First-principles data

CdSbO2I in #11
functional: DFT (r2SCAN)
splitting of the top two valence bands: 0.54 eV

Sr6Sn2NS in #225
functional: r²SCAN+rVV10
Sr-4d N(E_F) per eV per Sr atom: 0.38
Sn-5s N(E_F) per eV per Sn atom: 0.006
Sn-5p N(E_F) per eV per Sn atom: 1.71
N-2p N(E_F) per eV per N atom: 0.041
S-3p N(E_F) per eV per S atom: 0.034

KPaSb2 in #166
functional: r²SCAN+rVV10
formation enthalpy: -0.60 eV atom⁻¹

K2AuVS4 in #70
functional: r²SCAN+rVV10
calculated SOC-corrected minimum direct gap: 1.19 eV